Zn vacancy with added 2 H near the interface of amorphous HfO2 on amorphous InGaZn4O7, at a depth of 2.2 Å in amorphous InGaZn4O7 from interface 1 / TASK (remark: one site in one model; the glass itself may hold the carrier; the passivant doesn't stay bonded at the defect; the defect moves or rebonds away from this site; includes a wider rearrangement of the stack; the same calculation in HSE06 missed its lab check) / defect level (+3/0) above EV of a-InGaZn4O7 0.38 eV